Task: estimate the r2SCAN result for Mn<sub>4</sub>PaSnS<sub>8</sub> in R3m.
Answer: total spin moment M<sub>spin</sub> with spin–orbit coupling (SOC) 9.39 μB per formula unit

Task: estimate the r2SCAN result for TiVInC in P-6m2.
Answer: cell volume per atom 14 Å³ per atom

Task: estimate the r2SCAN result for V<sub>12</sub>IrGe<sub>3</sub> in Pmmm.
Answer: imaginary dielectric function ε<sub>2</sub> (interband only) at 0.5 eV 118, imaginary dielectric function ε<sub>2</sub> (interband only) at 0.75 eV 63, imaginary dielectric function ε<sub>2</sub> (interband only) at 1 eV 54, imaginary dielectric function ε<sub>2</sub> (interband only) at 1.25 eV 50, imaginary dielectric function ε<sub>2</sub> (interband only) at 1.5 eV 46 and imaginary dielectric function ε<sub>2</sub> (interband only) at 2 eV 31

Task: estimate the r2SCAN result for TaAu3 in Pmmn.
Answer: N_5d(E<sub>F</sub>) of Ta in states/(eV·Ta atom) 0.84 and N_5d(E<sub>F</sub>) of Au in states/(eV·Au atom) 0.078

Q: What does r2SCAN give for Sc3RhZn in Cmcm?
A: The ρλ along the worst axis is 30.4 ×10⁻¹⁶ Ω m².

Task: estimate the r2SCAN result for BaSi6N8 in Imm2.
Answer: rate of change of the band gap with pressure 1.9 meV/GPa, calculated band gap volume deformation potential -0.33 eV and bulk modulus under hydrostatic loading 171 GPa

Q: What does r2SCAN give for ThCr2Si2-type PrNi<sub>2</sub>As<sub>2</sub> in I4/mmm?
A: The electronic density of states at the Fermi level N(E<sub>F</sub>) is 0.39 per eV per atom.

Task: estimate the HSE06 result for Y<sub>2</sub>GeSe in R-3m.
Answer: calculated E<sub>gap</sub> 0.0 eV

Task: estimate the r2SCAN result for Zr2V3Al in R-3m.
Answer: mean atoms-in-molecules (AIM) charge on Zr 1.04 e, mean atoms-in-molecules (AIM) charge on V -0.39 e and mean atoms-in-molecules (AIM) charge on Al -0.89 e

Task: estimate the r2SCAN result for Pd<sub>5</sub>BiTe in P4/mmm.
Answer: D(E<sub>F</sub>) with spin-orbit interaction 0.61 per eV per atom

Q: What does r2SCAN give for Ta<sub>6</sub>W<sub>5</sub>Al in Immm?
A: The mean atoms-in-molecules (AIM) charge on Ta is 0.63 e, the mean atoms-in-molecules (AIM) charge on W is -0.82 e and the mean atoms-in-molecules (AIM) charge on Al is 0.34 e.

Task: estimate the r²SCAN shifted to the HSE06 gap result for ZnCr<sub>5</sub>S<sub>8</sub> in I-4m2.
Answer: calculated absorption threshold measured from the band-gap energy 0.59 eV, threshold energy for direct absorption of 10 per micrometer 2.06 eV, direct-transition absorption coefficient α(589 nm) 8.9 per μm and ideal solar cell efficiency for a 0.5 μm thick absorber with direct absorption only 16.6 %

Q: What does r2SCAN give for ZnTeO<sub>3</sub> (zinc tellurite) in Pnma?
A: The energy separation between the two highest valence bands is 0.23 eV.

Task: estimate the r2SCAN result for FrTlPb in Cm.
Answer: lead 6p occupation number per atom 2.6 and mean energy of the filled lead 6p states measured from the Fermi level -1.88 eV

Q: What does r2SCAN give for Li3YNp2Se6 in C2/m?
A: The electron effective mass for density of states calculations is 0.64 m_e, the CB effective density of states at 300 K is 1.3e+19 cm^-3, the energy difference from the first conduction band to the next with the same spin is 0.47 eV, the separation between the spin-up and spin-down conduction band minima is 0.41 eV, the hole mass is 0.93 m_e and the hole density-of-states effective mass is 1.8 m_e.

Q: What does r2SCAN give for NbAuGa2 in P4/mmm?
A: The first-neighbor distance r(Au–Ga) is 2.80 Å and the first-neighbor distance r(Nb–Ga) is 2.80 Å.